Simulation summary

According to derived from DFT (r2SCAN), NaTi2Ge2NOF18 (P1) has a band gap of the r2SCAN run from which G0W0 starts of 3.16 eV.